When the BaAgP(10-12) surface [P63/mmc] is calculated with r²SCAN, the E_surf is 0.7 J/m^2.
When the Sc5O2N3(301) surface [C2/m] is calculated with r²SCAN, the E_surf is 1.4 J/m^2.
We ran r2SCAN+rVV10 on the HgVO3(-111) surface [P-1] and found that its E_surf is 0.5 J/m^2.
We ran r²SCAN on the (001) surface of Pd5Cu2Ga [Pbam] and found that its E_surf is 1.6 J/m^2.
We ran r²SCAN on the ZrSn3O8(010) surface [Cmmm] and found that its E_surf is 1.2 J/m^2.
When the (11-22) surface of Mg4Ge2Te3 [P63/mmc] is calculated with r2SCAN+rVV10 (remark: perhaps lowered by a distortion), the E_surf is 0.6 J/m^2.
When the NiGa2(010) surface [Pmm2] (without spin polarization) is calculated with r²SCAN, the E_surf is 1.2 J/m^2.
When the ZnTeO4(10-1) surface [P21/c] is calculated with r²SCAN, the E_surf is 1.0 J/m^2.
We ran r2SCAN+D4 on the TiTe5(010) surface [Cmcm] and found that its E_surf is 0.1 J/m^2.
We ran r²SCAN on the NaBiCd4O4(BO3)2(111) surface [Pnma] (remark: may be polar) and found that its E_surf is 0.9 J/m^2.
When the germanium telluride(010) surface [Pca21] is calculated with r2SCAN+D4 (remark: perhaps lowered by a distortion), the E_surf is 0.3 J/m^2.
When the NdCu2Si2(102) surface [I4/mmm] is calculated with r²SCAN, the E_surf is 1.5 J/m^2.